low-density non-crystalline InGaZnO4 (mass density 4.75 g/cm³), Zn atom (bonded to 4 O; 3.40 Å from the defect) at an O vacancy (charge 0; the missing O was bonded to 3 In; nearest metals In at 1.7 Å, In at 1.9 Å, In at 2.0 Å, Zn at 3.1 Å and Zn at 3.4 Å) by r²SCAN (remark: not checked against measurements; a learned potential made the glass; with the core hole its sign may differ) -> initial-state Zn 1s binding-energy shift (relative to its element's mean in the defect-free film) 0.47 eV, initial-state Zn 1s binding-energy shift (relative to the same atom without the defect) 0.08 eV